Calculated properties

Compound & Space group & Case & Functional & Remark & Result \\
\hline
monoclinic GeNb2O6 & No. 9 & free holes & HSE06 + spin-orbit coupling & - & Seebeck coefficient at 600 K (doping 1e+18 per cm³) 690 μV/K; Seebeck coefficient at 600 K (doping 1e+19 per cm³) 492 μV/K; Seebeck coefficient at 600 K (doping 1e+20 per cm³) 295 μV/K; Seebeck coefficient at 600 K (doping 1e+21 per cm³) 113 μV/K \\
tetragonal NaCuO & No. 139 & n-type conduction & r²SCAN + spin-orbit coupling & - & Seebeck coefficient at 600 K (doping 1e+18 per cm³) -646 μV/K; Seebeck coefficient at 600 K (doping 1e+19 per cm³) -448 μV/K; Seebeck coefficient at 600 K (doping 1e+20 per cm³) -259 μV/K; Seebeck coefficient at 600 K (doping 1e+21 per cm³) -95 μV/K \\
Hf3O3N2 & Cmc21 & electrons & r²SCAN + spin-orbit coupling & - & Seebeck coefficient at 600 K (doping 1e+18 per cm³) -742 μV/K; Seebeck coefficient at 600 K (doping 1e+19 per cm³) -543 μV/K; Seebeck coefficient at 600 K (doping 1e+20 per cm³) -346 μV/K; Seebeck coefficient at 600 K (doping 1e+21 per cm³) -157 μV/K \\
tetragonal ThGa2 & No. 141 & n-type conduction & HSE06 + spin-orbit coupling & - & Seebeck coefficient at 600 K (doping 1e+18 per cm³) -5 μV/K; Seebeck coefficient at 600 K (doping 1e+19 per cm³) -15 μV/K; Seebeck coefficient at 600 K (doping 1e+20 per cm³) -97 μV/K; Seebeck coefficient at 600 K (doping 1e+21 per cm³) -102 μV/K \\
cubic perovskite PbZrO3 & - & n-type conduction & r²SCAN + spin-orbit coupling & - & Seebeck coefficient at 600 K (doping 1e+18 per cm³) -541 μV/K; Seebeck coefficient at 600 K (doping 1e+19 per cm³) -344 μV/K; Seebeck coefficient at 600 K (doping 1e+20 per cm³) -162 μV/K; Seebeck coefficient at 600 K (doping 1e+21 per cm³) -50 μV/K \\
elpasolite Cs2NaYBr6 & - & n-type conduction & HSE06 + spin-orbit coupling & - & Seebeck coefficient at 600 K (doping 1e+18 per cm³) -743 μV/K; Seebeck coefficient at 600 K (doping 1e+19 per cm³) -544 μV/K; Seebeck coefficient at 600 K (doping 1e+20 per cm³) -348 μV/K; Seebeck coefficient at 600 K (doping 1e+21 per cm³) -160 μV/K \\
CuMg14AlO16 & P4/mmm & holes & r²SCAN + spin-orbit coupling & The undoped crystal's own electrons and holes change the coefficient by 10 μV/K or more up to 10¹⁹ per cm³ at 900 K, and the second set's often at heavier doping and lower temperature too. Those values, of which some even have their sign reversed, hang on the gap, and on giving electrons and holes the same relaxation time. r2SCAN usually makes a gap too narrow. HSE06 gives these bands a gap of 2.36 eV & Seebeck coefficient at 600 K (doping 1e+18 per cm³) 727 μV/K; Seebeck coefficient at 600 K (doping 1e+19 per cm³) 530 μV/K; Seebeck coefficient at 600 K (doping 1e+20 per cm³) 330 μV/K; Seebeck coefficient at 600 K (doping 1e+21 per cm³) 119 μV/K \\
monoclinic Na2BeF4 & No. 14 & free holes & HSE06 + spin-orbit coupling & The holes are so heavy that they may hop rather than move in bands, which the calculation assumes & Seebeck coefficient at 600 K (doping 1e+18 per cm³) 911 μV/K; Seebeck coefficient at 600 K (doping 1e+19 per cm³) 713 μV/K; Seebeck coefficient at 600 K (doping 1e+20 per cm³) 515 μV/K; Seebeck coefficient at 600 K (doping 1e+21 per cm³) 316 μV/K \\
triclinic CdSnGeAsP & No. 1 & n-type conduction & r²SCAN + spin-orbit coupling & The undoped crystal's own electrons and holes change the coefficient by 10 μV/K or more up to 10²⁰ per cm³ at 300 K, up to 10²⁰ at 600 K and up to 10²⁰ at 900 K, and the second set's often at heavier doping and lower temperature too. Those values hang on the overlap, and on giving electrons and holes the same relaxation time. r2SCAN can close a real gap. HSE06 gives these bands a gap of 0.04 eV & Seebeck coefficient at 600 K (doping 1e+18 per cm³) -39 μV/K; Seebeck coefficient at 600 K (doping 1e+19 per cm³) -45 μV/K; Seebeck coefficient at 600 K (doping 1e+20 per cm³) -90 μV/K; Seebeck coefficient at 600 K (doping 1e+21 per cm³) -57 μV/K \\
orthorhombic Ba4BiInO8 & No. 65 & n-type conduction & HSE06 + spin-orbit coupling & - & Seebeck coefficient at 600 K (doping 1e+18 per cm³) -501 μV/K; Seebeck coefficient at 600 K (doping 1e+19 per cm³) -306 μV/K; Seebeck coefficient at 600 K (doping 1e+20 per cm³) -132 μV/K; Seebeck coefficient at 600 K (doping 1e+21 per cm³) -47 μV/K \\
cubic Dy3InC & No. 221 & n-type conduction & r²SCAN + spin-orbit coupling & The undoped crystal's own electrons and holes change the coefficient by 10 μV/K or more up to 10²⁰ per cm³ at 300 K, up to 10²⁰ at 600 K and up to 10²¹ at 900 K, and the second set's often at heavier doping and lower temperature too. Those values hang on the overlap, and on giving electrons and holes the same relaxation time. r2SCAN can close a real gap. In the DFT code and without spin-orbit coupling, HSE06 gives these bands no gap & Seebeck coefficient at 600 K (doping 1e+18 per cm³) -33 μV/K; Seebeck coefficient at 600 K (doping 1e+19 per cm³) -36 μV/K; Seebeck coefficient at 600 K (doping 1e+20 per cm³) -59 μV/K; Seebeck coefficient at 600 K (doping 1e+21 per cm³) -69 μV/K \\
tetragonal CaRu2P2 & No. 139 & n-type conduction & r²SCAN + spin-orbit coupling & The undoped crystal's own electrons and holes change the coefficient by 10 μV/K or more up to 10²¹ per cm³ at 300 K, up to 10²¹ at 600 K and up to 10²¹ at 900 K, and the second set's often at heavier doping and lower temperature too. Those values hang on the overlap, and on giving electrons and holes the same relaxation time. r2SCAN can close a real gap. HSE06 gives these bands no gap & Seebeck coefficient at 600 K (doping 1e+18 per cm³) -2 μV/K; Seebeck coefficient at 600 K (doping 1e+19 per cm³) -2 μV/K; Seebeck coefficient at 600 K (doping 1e+20 per cm³) -1 μV/K; Seebeck coefficient at 600 K (doping 1e+21 per cm³) -1 μV/K \\
cubic In7RhGeO8 & No. 216 & n-type conduction & r²SCAN + spin-orbit coupling & - & Seebeck coefficient at 600 K (doping 1e+18 per cm³) -367 μV/K; Seebeck coefficient at 600 K (doping 1e+19 per cm³) -183 μV/K; Seebeck coefficient at 600 K (doping 1e+20 per cm³) -61 μV/K \\
Ca2MgBi2 & Cmc21 & electrons & r²SCAN + spin-orbit coupling & The undoped crystal's own electrons and holes change the coefficient by 10 μV/K or more up to 10¹⁸ per cm³ at 300 K, up to 10¹⁹ at 600 K and up to 10¹⁹ at 900 K, and the second set's often at heavier doping and lower temperature too. Those values hang on the gap, and on giving electrons and holes the same relaxation time. r2SCAN usually makes a gap too narrow. HSE06 gives these bands a gap of 0.20 eV & Seebeck coefficient at 600 K (doping 1e+18 per cm³) -43 μV/K; Seebeck coefficient at 600 K (doping 1e+19 per cm³) -217 μV/K; Seebeck coefficient at 600 K (doping 1e+20 per cm³) -115 μV/K \\
monoclinic CuAlTe2 & No. 6 & free holes & HSE06 + spin-orbit coupling & - & Seebeck coefficient at 600 K (doping 1e+18 per cm³) 516 μV/K; Seebeck coefficient at 600 K (doping 1e+19 per cm³) 324 μV/K; Seebeck coefficient at 600 K (doping 1e+20 per cm³) 169 μV/K; Seebeck coefficient at 600 K (doping 1e+21 per cm³) 81 μV/K \\
BaCaAs2 & P-62m & holes & r²SCAN + spin-orbit coupling & The undoped crystal's own electrons and holes change the coefficient by 10 μV/K or more up to 10¹⁹ per cm³ at 300 K, up to 10²⁰ at 600 K and up to 10²⁰ at 900 K, and the second set's often at heavier doping and lower temperature too. Those values, of which some even have their sign reversed, hang on the gap, and on giving electrons and holes the same relaxation time. r2SCAN usually makes a gap too narrow. HSE06 gives these bands a gap of 0.46 eV & Seebeck coefficient at 600 K (doping 1e+18 per cm³) -181 μV/K; Seebeck coefficient at 600 K (doping 1e+19 per cm³) -97 μV/K; Seebeck coefficient at 600 K (doping 1e+20 per cm³) 160 μV/K; Seebeck coefficient at 600 K (doping 1e+21 per cm³) 77 μV/K \\
InAlP2 & P-4m2 & holes & HSE06 + spin-orbit coupling & - & Seebeck coefficient at 600 K (doping 1e+18 per cm³) 599 μV/K; Seebeck coefficient at 600 K (doping 1e+19 per cm³) 403 μV/K; Seebeck coefficient at 600 K (doping 1e+20 per cm³) 220 μV/K; Seebeck coefficient at 600 K (doping 1e+21 per cm³) 96 μV/K \\
SrSnSi3O9 & P-6c2 & electrons & HSE06 + spin-orbit coupling & - & Seebeck coefficient at 600 K (doping 1e+18 per cm³) -493 μV/K; Seebeck coefficient at 600 K (doping 1e+19 per cm³) -297 μV/K; Seebeck coefficient at 600 K (doping 1e+20 per cm³) -123 μV/K \\
zinc-blende InAs & F-43m & electrons & HSE06 + spin-orbit coupling & - & Seebeck coefficient at 600 K (doping 1e+18 per cm³) -158 μV/K; Seebeck coefficient at 600 K (doping 1e+19 per cm³) -63 μV/K \\
monoclinic SnGe2F6 & No. 15 & free holes & r²SCAN + spin-orbit coupling & - & Seebeck coefficient at 600 K (doping 1e+18 per cm³) 732 μV/K; Seebeck coefficient at 600 K (doping 1e+19 per cm³) 533 μV/K; Seebeck coefficient at 600 K (doping 1e+20 per cm³) 335 μV/K; Seebeck coefficient at 600 K (doping 1e+21 per cm³) 140 μV/K \\
monoclinic Sr5As2P6 & No. 12 & free holes & r²SCAN + spin-orbit coupling & The undoped crystal's own electrons and holes change the coefficient by 10 μV/K or more up to 10¹⁸ per cm³ at 900 K, and the second set's often at heavier doping and lower temperature too. Those values hang on the gap, and on giving electrons and holes the same relaxation time. r2SCAN usually makes a gap too narrow. HSE06 gives these bands a gap of 1.70 eV & Seebeck coefficient at 600 K (doping 1e+18 per cm³) 649 μV/K; Seebeck coefficient at 600 K (doping 1e+19 per cm³) 452 μV/K; Seebeck coefficient at 600 K (doping 1e+20 per cm³) 260 μV/K; Seebeck coefficient at 600 K (doping 1e+21 per cm³) 108 μV/K \\
triclinic Nb2MoO8 & No. 1 & n-type conduction & HSE06 + spin-orbit coupling & - & Seebeck coefficient at 600 K (doping 1e+18 per cm³) -630 μV/K; Seebeck coefficient at 600 K (doping 1e+19 per cm³) -433 μV/K; Seebeck coefficient at 600 K (doping 1e+20 per cm³) -244 μV/K; Seebeck coefficient at 600 K (doping 1e+21 per cm³) -117 μV/K \\
CdZnSn2As4 & I-4 & electrons & r²SCAN + spin-orbit coupling & The undoped crystal's own electrons and holes change the coefficient by 10 μV/K or more up to 10¹⁸ per cm³ at 600 K and up to 10¹⁸ at 900 K, and the second set's often at heavier doping and lower temperature too. Those values hang on the gap, and on giving electrons and holes the same relaxation time. r2SCAN usually makes a gap too narrow. HSE06 gives these bands a gap of 0.45 eV & Seebeck coefficient at 600 K (doping 1e+18 per cm³) -99 μV/K; Seebeck coefficient at 600 K (doping 1e+19 per cm³) -70 μV/K \\
β-BiB3O6 & - & n-type conduction & r²SCAN + spin-orbit coupling & The electrons are so heavy that they may hop rather than move in bands, which the calculation assumes & Seebeck coefficient at 600 K (doping 1e+18 per cm³) -781 μV/K; Seebeck coefficient at 600 K (doping 1e+19 per cm³) -582 μV/K; Seebeck coefficient at 600 K (doping 1e+20 per cm³) -384 μV/K; Seebeck coefficient at 600 K (doping 1e+21 per cm³) -179 μV/K \\